According to HSE06 hybrid DFT, C15 LaRu2 [Fd-3m] has a density of states within about 0.2 eV of the Fermi level of 0.643 states/eV per atom. At the r2SCAN meta-GGA level, trigonal Mo3 Nb4 W2 [P-3m1, #164] shows a density of states within about 0.2 eV of the Fermi level of 0.509 states/eV per atom. According to HSE06 hybrid DFT, ScZrCoZn [P4mm] has a volume of 17.8 Å³ per atom. According to DFT (PBEsol), tetragonal Ag1 Ru7 [P4/mmm, #123] (at the lattice parameters of AgCu₇) has a lowest optical phonon at the zone centre (negative if imaginary) of 107.3 cm⁻¹. At the r2SCAN+rVV10 level, BaRa3Pd2O6 [C2] (remark: doubtful: the cell and its end members may not have kept one structure) shows an energy of mixing from Ra2PdO3 and Ba2PdO3 in the Immm structure of 2.564 meV/atom. At the DFT (PBEsol) level, Cr2AlB [P63/mmc] (+1.6% uniaxial strain along [11-20]) shows a lowest optical phonon at the zone centre (negative if imaginary) of 115.0 cm⁻¹. At the PET-MAD-S 1.6 (machine-learned potential) level, monoclinic I4 In1 K2 Na1 [P2/m, #10] shows a formation energy of -1.45 eV per atom. According to DFT (PBEsol), monoclinic Bi1 F4 In1 [C2/c, #15] (at the lattice parameters of LuInF₄) (remark: without LO-TO splitting) has a highest zone-center phonon of 471 cm⁻¹. According to HSE06 hybrid DFT, cubic Co1 Fe1 Mo1 Pb1 [F-43m, #216] has a theoretical band gap of 0.00 eV. At the r2SCAN meta-GGA level, Y3Ni2CuAl3 [P-62m] shows a volume of 18.3 Å³ per atom. According to HSE06 hybrid DFT, tetragonal indium bismuthide (InBi) [P4/nmm, #129] (+2.4% (001) biaxial strain, out-of-plane dimension fixed) has a theoretical band gap of 0.00 eV. At the HSE03 level, hexagonal Mg1 Rh5 [P-62m, #189] shows a volume of 13.9 Å³ per atom. According to DFT (PBEsol), monoclinic N4 Sc2 Sn1 Zn1 [Pm, #6] (remark: doubtful) has a hole mass (harmonic mean over directions) of 1.608 m_e. At the r2SCAN meta-GGA level, hexagonal Ge1 Na2 Sn1 Zn2 [P-6m2, #187] (remark: without LO-TO splitting) shows a highest zone-center phonon of 200 cm⁻¹. At the AM05 level, tetragonal Al1 Cu1 Ru2 [P4/mmm, #123] shows a formation energy of -0.10 eV per atom. At the HSE06 hybrid DFT level, rhombohedral barium fluorosilicate (BaSiF₆) [R-3m, #166] (+2% [0001] uniaxial strain) shows a lowest optical phonon at the zone centre (negative if imaginary) of 35.28 cm⁻¹. Experimentally, SrHfO3 (cubic perovskite, Pm-3m) at ambient pressure has a band gap of 6.1 eV. At the r2SCAN meta-GGA level, cubic strontium hafnate (under 10 GPa) shows a theoretical band gap of 4.48 eV. According to DFT (PBEsol), tetragonal Al1 Ba1 Mg1 [I4/mmm, #139] has an elastic constant C33 of 35.16 GPa, an elastic constant C44 of 10.84 GPa, a Poisson's ratio (Hill average) of 0.261, a longitudinal speed of sound in a polycrystal of 3.704 km/s, a transverse speed of sound in a polycrystal of 2.108 km/s and an elastic Debye temperature of 222.6 K. At the MACE-MPA-0 (machine-learned potential) level, rhombohedral Mo3 Si2 V3 [R32, #155] shows a formation energy of -0.44 eV per atom. At the TASK level, trigonal Cs1 Se2 Y1 [P-3m1, #164] shows a hole mass (harmonic mean over directions) of 0.583 m_e. At the HSE06 hybrid DFT level, monoclinic S2 Se1 Te1 Zn4 [Cm, #8] (+1.2% [100] uniaxial strain) shows a lattice constant a of 15.06 Å, a lattice constant b of 4.002 Å, a lattice constant c of 6.947 Å, a density of 4.796 g/cm³, a mean distance to the nearest neighbour of 2.411 Å and a shortest distance from Se to its first shell of neighbours of 2.451 Å. Measurements on unstrained MgTe (zincblende, F-43m) find a band gap of 3.4 eV (direct, low temperature). According to vdW-DF3-opt1, zinc-blende magnesium telluride (-1.2% [110] uniaxial strain) has a theoretical band gap of 2.29 eV. According to revPBE0, trigonal Al1 As3 Bi3 In5 [P3m1, #156] (-1% [11-20] uniaxial strain) has a theoretical band gap of 0.54 eV. At the HSE06 hybrid DFT level, tetragonal Ge1 Nb2 Si1 Ta2 [P4mm, #99] shows a formation energy of -0.47 eV per atom. According to N12-SX, Mg2Pb3S4Se [R3m] has a theoretical band gap of 1.85 eV. According to HSE06 hybrid DFT, tetragonal B1 Cu1 S4 Zn2 [I-4, #82] has a theoretical band gap of 3.06 eV. At the DFT (PBEsol) level, monoclinic Cd1 P1 Sb1 [C2, #5] (+1% [100] uniaxial strain) shows a lowest optical phonon at the zone centre (negative if imaginary) of 45.66 cm⁻¹. At the MACE-MPA-0 (machine-learned potential) level, AgBiW2O8 [I-4] shows a lowest optical phonon at the zone centre (negative if imaginary) of 15.30 cm⁻¹. According to HSE06 hybrid DFT, tetragonal calcium tungstate (CaWO₄) [I4₁/a, #88] has a theoretical smallest direct gap of 5.709 eV. According to PBEsol+D3(BJ), orthorhombic Ag2 Cd1 Pb1 Se2 Te2 [Fmm2, #42] (remark: doubtful: it includes the strain energy of another functional's geometry) has a formation energy of -0.01 eV per atom. At the r2SCAN meta-GGA level, orthorhombic Br1 Cl3 Cs2 F2 Se1 [Fmm2, #42] shows a mean electronic relative permittivity of 2.987 and a long-wavelength refractive index (mean over directions) of 1.728. According to r2SCAN+SOC, cubic Au1 Ga1 Mg1 Y1 [F-43m, #216] (+2% [110] uniaxial strain) has an energy relative to the unstrained cell of 2.143 meV/atom and a uniaxial stress, positive in tension of 1.670 GPa.